Calculated properties

At the r²SCAN+rVV10 level, KZnAs (space group #129) shows a net magnetic moment μ of 0.0 Bohr magnetons per atom.
According to r²SCAN, CuInS2, doped with 10^19.3 cm⁻³ Na, grown at 925 °C with anion share 1 and copper share 1 has a common logarithm of the number of holes per cubic centimeter of 21.01, a log₁₀ of the charge carried by compensating defects in e per cm³ of 17.8 and a solute supersaturation Δμ of 0.0375 eV.